| formula | case | functional | remark | saddle-point distance R(H···O) of the bond formed in the reaction [Å] | saddle-point distance R(Cu···Si) of the bond formed in the reaction [Å] | TS bond length of the scissile Si-H bond [Å] | transition-state Cu-O bond length, shorter of the two bonds broken [Å] | transition-state Cu-O bond length, longer of the two bonds broken [Å] | lower bound on the imaginary frequency of the transition state [cm⁻¹] |
|---|---|---|---|---|---|---|---|---|---|
| H-terminated Si(100)-(2×1) with one H per dimer atom | reaction Si-H* + Cu(hfac)(vtms) → Si-Cu(vtms)* + Hhfac (ligand exchange on a hydrogen-ended surface; vtms = vinyltrimethylsilane), lateral cell size 1.18 nm² | r2SCAN+rVV10 | crowded by its periodic images | 1.27 | 2.29 | 1.97 | 1.96 | 2.89 | 1115 |